Relaxed structures from a DFT study of these cases:
- Ir in place of one Ti atom 1.0 Å below the Si-terminated C49-TiSi2(021) surface; axes a < c < b
- Ir in place of one Ti atom 1.3 Å below the Si-terminated C49-TiSi2(021) surface; axes a < c < b
- Ir in place of one Ti atom 4.2 Å below the Si-terminated C49-TiSi2(021) surface; axes a < c < b
- Ir in place of one Ti atom 4.5 Å below the Si-terminated C49-TiSi2(021) surface; axes a < c < b

They can include metastable forms, forms that only their symmetry keeps from distorting, and reference structures, such as a clean host or a free molecule. Many lattices were held, and may come from another functional. Learned potentials proposed many of the starting structures, and made any amorphous part.

A slab (1 Ir, 48 Si and 23 Ti atoms), relaxed in rev-vdW-DF2 with the first 24 atoms held:
72
Lattice="9.3262 0 0 -3.2944 8.7249 0 0 0 25.3" pbc="T T F"
Si 5.663 0.383 5.5
Si 7.674 3.291 5.5
Si 0.358 6.2 5.5
Si 3.088 2.163 5.871
Si 5.099 5.072 5.871
Si -2.217 7.98 5.871
Ti 8.273 0.728 6.526
Ti 0.958 3.636 6.526
Ti 2.968 6.545 6.526
Ti 5.544 2.615 6.798
Ti -1.771 5.523 6.798
Ti 0.239 8.431 6.798
Si 1.403 1.179 7.454
Si 3.414 4.087 7.454
Si 5.425 6.996 7.454
Si 6.144 0.051 7.824
Si 8.154 2.959 7.824
Si 0.839 5.868 7.824
Si 4.296 1.328 8.66
Si 6.307 4.237 8.66
Si -1.009 7.145 8.66
Si 9.037 0.2 9.031
Si 1.721 3.109 9.031
Si 3.732 6.017 9.031
Ti 6.916 1.67 9.703
Ti -0.4 4.575 9.708
Ti 1.608 7.481 9.703
Ti 2.172 0.645 10.015
Ti 4.185 3.557 10.015
Ti 6.199 6.46 10.005
Si 0.057 2.119 10.633
Si 2.059 5.014 10.633
Si 4.069 7.933 10.624
Si 4.764 1.005 10.977
Si 6.788 3.911 10.987
Si -0.534 6.81 10.987
Si 2.941 2.265 11.882
Si 4.96 5.176 11.871
Si -2.364 8.073 11.871
Si 7.683 1.162 12.212
Si 0.362 4.048 12.229
Si 2.354 6.944 12.212
Ti 5.539 2.631 12.831
Ti 0.222 8.43 12.831
Ti -1.759 5.514 12.858
Ti 4.83 7.407 13.119
Ti 0.796 1.581 13.175
Ti 2.823 4.514 13.175
Si 5.939 0.193 13.641
Si 8.017 3.065 13.83
Si 0.691 5.958 13.83
Si 3.486 1.888 14.225
Si 5.493 4.823 14.212
Si -1.844 7.699 14.212
Si 1.618 3.18 15.023
Si 8.917 0.221 15.06
Si 3.669 6.121 15.06
Si 6.275 2.185 15.398
Si 0.899 7.899 15.397
Si -1.011 4.997 15.543
Ir 3.255 8.495 15.9
Ti 2.129 0.642 16.013
Ti 4.173 3.598 16.013
Ti 6.166 6.483 16.026
Ti -0.527 2.478 16.309
Ti 1.517 5.435 16.309
Si 4.64 1.09 16.933
Si 6.688 3.92 17.051
Si -0.579 6.9 17.05
Si 1.841 3.025 17.344
Si 3.868 6.391 17.423
Si 5.44 8.665 17.423

A slab (1 Ir, 48 Si and 23 Ti atoms), relaxed in rev-vdW-DF2 with the first 24 atoms held:
72
Lattice="9.3262 0 0 -3.2944 8.7249 0 0 0 25.3" pbc="T T F"
Si 5.663 0.383 5.5
Si 7.674 3.291 5.5
Si 0.358 6.2 5.5
Si 3.088 2.163 5.871
Si 5.099 5.072 5.871
Si -2.217 7.98 5.871
Ti 8.273 0.728 6.526
Ti 0.958 3.636 6.526
Ti 2.968 6.545 6.526
Ti 5.544 2.615 6.798
Ti -1.771 5.523 6.798
Ti 0.239 8.431 6.798
Si 1.403 1.179 7.454
Si 3.414 4.087 7.454
Si 5.425 6.996 7.454
Si 6.144 0.051 7.824
Si 8.154 2.959 7.824
Si 0.839 5.868 7.824
Si 4.296 1.328 8.66
Si 6.307 4.237 8.66
Si -1.009 7.145 8.66
Si 9.037 0.2 9.031
Si 1.721 3.109 9.031
Si 3.732 6.017 9.031
Ti 6.917 1.667 9.709
Ti -0.399 4.574 9.698
Ti 1.611 7.482 9.709
Ti 2.175 0.647 10.005
Ti 4.184 3.554 10.006
Ti 6.198 6.461 10.002
Si 0.047 2.116 10.637
Si 2.058 5.025 10.638
Si 4.069 7.933 10.63
Si 4.773 0.999 10.984
Si 6.791 3.907 10.99
Si -0.529 6.808 10.99
Si 2.952 2.258 11.879
Si 4.962 5.174 11.862
Si -2.361 8.072 11.861
Si 7.666 1.143 12.226
Si 0.349 4.057 12.224
Si 2.365 6.966 12.226
Ti 5.541 2.607 12.842
Ti -1.778 5.528 12.84
Ti 0.245 8.437 12.842
Ti 0.807 1.584 13.15
Ti 2.824 4.502 13.15
Ti 4.818 7.415 13.173
Si 5.973 0.169 13.824
Si 7.988 3.074 13.823
Si 0.673 5.983 13.823
Si 3.483 1.89 14.221
Si 5.428 4.77 14.181
Si -1.818 7.78 14.179
Si 8.916 0.313 15.021
Si 1.607 3.187 15.015
Si 3.583 6.091 15.02
Si 6.267 2.124 15.486
Si -0.948 4.954 15.474
Si 0.955 7.929 15.486
Ir 6.373 6.343 15.741
Ti 2.128 0.728 16.053
Ti 4.091 3.568 16.053
Ti -0.558 2.54 16.271
Ti 1.449 5.441 16.27
Ti 3.517 8.315 16.257
Si 4.695 1.053 17.02
Si 6.583 4.034 17.043
Si -0.718 6.957 17.044
Si 1.8 3.053 17.338
Si 4.222 5.945 17.314
Si 5.982 8.493 17.316

A slab (1 Ir, 48 Si and 23 Ti atoms), relaxed in rev-vdW-DF2 with the first 24 atoms held:
72
Lattice="9.3262 0 0 -3.2944 8.7249 0 0 0 25.3" pbc="T T F"
Si 5.663 0.383 5.5
Si 7.674 3.291 5.5
Si 0.358 6.2 5.5
Si 3.088 2.163 5.871
Si 5.099 5.072 5.871
Si -2.217 7.98 5.871
Ti 8.273 0.728 6.526
Ti 0.958 3.636 6.526
Ti 2.968 6.545 6.526
Ti 5.544 2.615 6.798
Ti -1.771 5.523 6.798
Ti 0.239 8.431 6.798
Si 1.403 1.179 7.454
Si 3.414 4.087 7.454
Si 5.425 6.996 7.454
Si 6.144 0.051 7.824
Si 8.154 2.959 7.824
Si 0.839 5.868 7.824
Si 4.296 1.328 8.66
Si 6.307 4.237 8.66
Si -1.009 7.145 8.66
Si 9.037 0.2 9.031
Si 1.721 3.109 9.031
Si 3.732 6.017 9.031
Ti 6.912 1.665 9.701
Ti -0.402 4.577 9.708
Ti 1.606 7.485 9.701
Ti 2.172 0.641 9.997
Ti 4.185 3.553 9.998
Ti 6.198 6.465 10.012
Si 0.048 2.11 10.637
Si 2.063 5.028 10.633
Si 4.071 7.931 10.639
Si 4.773 0.986 10.997
Si 6.786 3.898 10.978
Si -0.524 6.818 10.989
Si 2.93 2.255 11.841
Si 4.985 5.144 11.896
Si -2.324 8.061 11.914
Si 7.67 1.166 12.229
Si 0.346 4.055 12.229
Si 2.368 6.969 12.222
Ti 5.524 2.627 12.829
Ti -1.767 5.524 12.819
Ti 0.209 8.418 12.879
Ti 2.811 4.494 13.12
Ti 4.841 7.416 13.129
Ti 0.807 1.585 13.15
Si 6.009 0.19 13.818
Si 7.967 3.1 13.833
Si 0.688 5.974 13.818
Si 3.453 1.9 14.158
Si 5.574 4.874 14.288
Si -1.918 7.567 14.361
Si 1.594 3.202 14.983
Si 3.645 6.088 14.953
Si 8.952 0.315 15.063
Si 6.264 2.146 15.45
Si 1.066 7.93 15.443
Si -1.064 5.172 15.497
Ti 4.101 3.541 15.944
Ti 2.209 0.732 16.007
Ti -0.585 2.643 16.265
Ti 1.564 5.444 16.27
Ti 3.567 8.329 16.252
Ir -2.63 7.04 16.677
Si 4.734 1.028 17.02
Si 6.47 4.427 16.991
Si 4.427 5.93 17.218
Si -0.331 6.966 17.216
Si 1.827 3.061 17.297
Si -0.135 0.428 17.458

A slab (1 Ir, 48 Si and 23 Ti atoms), relaxed in rev-vdW-DF2 with the first 24 atoms held:
72
Lattice="9.3262 0 0 -3.2944 8.7249 0 0 0 25.3" pbc="T T F"
Si 5.663 0.383 5.5
Si 7.674 3.291 5.5
Si 0.358 6.2 5.5
Si 3.088 2.163 5.871
Si 5.099 5.072 5.871
Si -2.217 7.98 5.871
Ti 8.273 0.728 6.526
Ti 0.958 3.636 6.526
Ti 2.968 6.545 6.526
Ti 5.544 2.615 6.798
Ti -1.771 5.523 6.798
Ti 0.239 8.431 6.798
Si 1.403 1.179 7.454
Si 3.414 4.087 7.454
Si 5.425 6.996 7.454
Si 6.144 0.051 7.824
Si 8.154 2.959 7.824
Si 0.839 5.868 7.824
Si 4.296 1.328 8.66
Si 6.307 4.237 8.66
Si -1.009 7.145 8.66
Si 9.037 0.2 9.031
Si 1.721 3.109 9.031
Si 3.732 6.017 9.031
Ti 6.914 1.673 9.701
Ti -0.41 4.581 9.698
Ti 1.603 7.482 9.7
Ti 2.16 0.639 10.024
Ti 4.187 3.57 10.024
Ti 6.195 6.463 10.016
Si 4.026 7.962 10.541
Si 0.056 2.119 10.631
Si 2.059 5.015 10.63
Si 4.778 0.994 10.981
Si 6.771 3.919 10.983
Si -0.547 6.822 10.983
Si 2.959 2.253 11.855
Si 4.984 5.184 11.964
Si -2.363 8.048 11.965
Si 7.664 1.215 12.186
Si 0.353 4.054 12.216
Si 2.295 6.942 12.185
Ti 5.554 2.601 12.837
Ti 0.254 8.427 12.837
Ti -1.757 5.513 12.853
Ir 4.609 7.556 12.923
Ti 0.844 1.628 13.134
Ti 2.796 4.453 13.134
Si 5.948 0.186 13.836
Si 8.017 3.054 13.822
Si 0.7 5.962 13.822
Si 3.472 1.898 14.196
Si 5.654 4.667 14.32
Si -1.643 7.602 14.321
Si 8.985 0.169 14.909
Si 3.742 6.074 14.91
Si 1.628 3.174 15.008
Si 6.297 2.085 15.516
Si -0.974 4.971 15.498
Si 1 7.913 15.517
Ti 2.126 0.691 16.013
Ti 4.126 3.583 16.014
Ti 6.187 6.468 16.032
Ti -0.522 2.454 16.216
Ti 1.539 5.437 16.217
Ti 3.483 8.337 16.279
Si 6.711 3.974 17.042
Si -0.622 6.858 17.042
Si 4.696 1.052 17.059
Si 9.162 0.109 17.266
Si 1.85 3.018 17.332
Si 3.86 5.932 17.266

A slab (1 Ir, 48 Si and 23 Ti atoms), relaxed in rev-vdW-DF2 with the first 24 atoms held:
72
Lattice="9.3262 0 0 -3.2944 8.7249 0 0 0 25.3" pbc="T T F"
Si 5.663 0.383 5.5
Si 7.674 3.291 5.5
Si 0.358 6.2 5.5
Si 3.088 2.163 5.871
Si 5.099 5.072 5.871
Si -2.217 7.98 5.871
Ti 8.273 0.728 6.526
Ti 0.958 3.636 6.526
Ti 2.968 6.545 6.526
Ti 5.544 2.615 6.798
Ti -1.771 5.523 6.798
Ti 0.239 8.431 6.798
Si 1.403 1.179 7.454
Si 3.414 4.087 7.454
Si 5.425 6.996 7.454
Si 6.144 0.051 7.824
Si 8.154 2.959 7.824
Si 0.839 5.868 7.824
Si 4.296 1.328 8.66
Si 6.307 4.237 8.66
Si -1.009 7.145 8.66
Si 9.037 0.2 9.031
Si 1.721 3.109 9.031
Si 3.732 6.017 9.031
Ti 6.893 1.674 9.702
Ti -0.415 4.594 9.702
Ti 1.614 7.481 9.692
Ti 2.169 0.65 10.018
Ti 4.176 3.553 10.005
Ti 6.193 6.471 10.005
Si 0.026 2.131 10.614
Si 2.039 5.024 10.619
Si 4.063 7.951 10.619
Si 4.75 0.992 11.012
Si 6.779 3.91 10.986
Si -0.534 6.839 11.012
Si 2.91 2.283 11.855
Si 4.96 5.167 11.876
Si -2.393 8.105 11.854
Si 7.649 1.166 12.208
Si 0.327 4.066 12.208
Si 2.461 6.895 12.196
Ti 5.533 2.651 12.848
Ti -1.809 5.521 12.848
Ir 0.531 8.232 12.893
Ti 0.783 1.608 13.132
Ti 2.807 4.499 13.135
Ti 4.825 7.418 13.135
Si 6.048 0.187 13.825
Si 7.981 3.08 13.807
Si 0.677 5.91 13.825
Si 3.444 1.826 14.177
Si 5.486 4.804 14.218
Si -1.776 7.766 14.176
Si 8.929 0.278 14.994
Si 1.61 3.182 14.994
Si 3.624 6.091 14.985
Si 6.255 2.136 15.479
Si -1.073 5.027 15.479
Si 0.962 7.931 15.511
Ti 4.097 3.596 15.984
Ti 6.125 6.53 15.984
Ti 2.051 0.731 16.089
Ti 1.456 5.458 16.249
Ti 3.45 8.343 16.25
Ti -0.56 2.536 16.254
Si 4.65 1.087 17.005
Si 6.651 3.999 17.044
Si -0.658 6.899 17.004
Si 9.104 0.128 17.314
Si 1.812 3.071 17.314
Si 3.835 5.945 17.306
